Within r2SCAN+D4, the (11-20) surface of BiSe2 (space group R-3m) (remark: perhaps lowered by a distortion) is found to have a surface energy γ of 0.20 J/m^2.

Within r2SCAN+rVV10, the (100) facet of orthorhombic Sr3Sb4 (space group Fdd2) (remark: perhaps lowered by a distortion) is found to have a surface energy γ of 0.57 J/m^2.

The (100) facet of orthorhombic TlO(OH) (space group Pnma) was studied in DFT (r2SCAN), where its surface energy γ equals 0.48 J/m^2.

Within DFT (r2SCAN), the (001) surface of NiFeS4 (space group P21/c) is found to have a surface energy γ of 0.79 J/m^2.